bare TiN(100) versus amorphous SiO2 with 4.1 OH per nm², initial uptake of tricarbonyl(1,3-cyclohexadiene)ruthenium after the inhibitor pyridine (100 Pa; a layer with a one-molecule gap in each cell wherever it stays), precursor at 10 Pa; transition-state theory on rev-vdW-DF2//r2SCAN+rVV10 (no better than guessing on published processes) (remark: this method missed its lab check on sticking probabilities; first steps on ideal surfaces, not a film's selectivity; one patch of a glass that a learned potential made; the limits are for a further step that takes 1 s or no time; the slab has a lower form; this approach missed its lab check on selectivity; uptake on SiO2 may be too low; uptake on TiN(100) may be too low); lower limit of log10 of the uptake rate on TiN(100) over that on SiO2 (150 °C): -18.4; lower limit of log10 of the uptake rate on TiN(100) over that on SiO2 (250 °C): -17.4; lower limit of log10 of the uptake rate on TiN(100) over that on SiO2 (350 °C): -16.8; upper limit of log10 of the uptake rate on TiN(100) over that on SiO2 (150 °C): -9.0; upper limit of log10 of the uptake rate on TiN(100) over that on SiO2 (250 °C): -5.2; upper limit of log10 of the uptake rate on TiN(100) over that on SiO2 (350 °C): -4.8